First-principles data

crystal & space group & system & functional & remark & result \\
\hline
amorphous indium zinc oxide with an atomic In:Zn ratio of 1:2 & - & Zn atom (bonded to 5 O; 3.85 Å from the defect) at an O vacancy holding one H (charge +1; as H on metal; the missing O was bonded to 3 Zn; nearest metals Zn at 1.7 Å, Zn at 1.8 Å, Zn at 2.7 Å, Zn at 2.9 Å and Zn at 3.2 Å) & r²SCAN & such values missed their lab check; a learned potential made the glass & nuclear quadrupole coupling constant C_Q of ⁶⁷Zn 11.4 MHz; electric-field-gradient (EFG) asymmetry η 0.85 \\
HCOOH* → HCOO* + H* on Cp-precovered Ru(10-15) (1.8 Cp/nm²) & - & surface cell area 1.69 nm² & optB88-vdW//rev-vdW-DF2 & the same calculation in rev-vdW-DF2 missed its lab check on clean surfaces' barriers; the clean surface's cell may differ in width & change in transition-state energy from the clean surface, with both energies relative to the gas -0.04 eV \\
single Co adatom on the Al(110) surface & - & - & GGA-PBEsol & the same calculation in r2SCAN+rVV10 missed its lab check on barriers; the adatom is metastable, as it's lower once it enters or rearranges the surface & adatom migration barrier for hopping in the most favourable direction 0.746 eV; hopping diffusion barrier along the second easiest direction 1.739 eV; Ea for exchange with a surface atom 0.408 eV \\
amorphous gallium zinc oxide with an atomic Ga:Zn ratio of 2:1 & - & H atom (neighbours Zn at 1.65 Å (which has 3 O), Ga at 1.69 Å (4 O); nearest O at 2.44 and 2.52 Å) at interstitial H (charge -1; as H on metal; nearest metals Zn at 1.7 Å, Ga at 1.7 Å, Ga at 2.8 Å, Ga at 3.0 Å and Ga at 3.4 Å) & HSE06 on r2SCAN geometries & such values missed their lab check, which had only other elements; a learned potential made the glass; usually not the lowest form at this charge & ²H C_Q 0.064 MHz; electric-field-gradient (EFG) asymmetry η 0.49 \\
AlSb & F-43m & cadmium on the aluminum sublattice at the Al-core 90° Shockley partial dislocation, Burgers vector 1/6⟨112⟩, line along ⟨110⟩, glide plane (111), core structure: glide set, with the double-period reconstruction, one defect per 17.5 Å of line & r²SCAN & this method missed its lab check in Si; includes the potential of a charged line, which depends on the cell & segregation energy to the dislocation with EF at VBM + 0.31 eV, sign chosen so that positive means attraction 0.68 eV; segregation energy to the dislocation with EF at VBM + 0.85 eV, sign chosen so that positive means attraction 0.07 eV \\
non-crystalline In–Ga–Zn oxide with [In]:[Ga]:[Zn] = 3:1:1 & - & O atom (bonded to 2 In and 1 Zn at 1.82 to 2.07 Å), pristine, quenched model 6 & LAK on r2SCAN geometries & such values missed their lab check; a learned potential made the glass & ¹⁷O NMR quadrupolar coupling parameter C_Q 3.70 MHz \\
ZrHfO4 & Pc & missing O atom paired with H in an interstitial position, O site, 1 Hf + 2 Zr neighbours at a mean 2.11 Å, net moment 0 μB at charge +1 and 1 μB at charge 0 & HISS & one charge is never the lowest (negative U); the host also self-traps holes; such values missed their lab check & free-to-bound emission linewidth at 0 K (hole capture in charge state 0) 0.54 eV \\
unmodified RuAl (110) surface & - & ordered monolayer of the sulfonic acid C4H10O3S (R-SO3H → RSO3* + ½ H2, R = butyl), 3.99 molecules per square nanometre, with 1 in the computational cell & rev-vdW-DF2 & this kind of calculation missed its lab check; r2SCAN+rVV10's magnetism here may be an artefact & ML thickness (top atom of uncoated substrate to top atom of film, leaving out H) 7.2 angstrom \\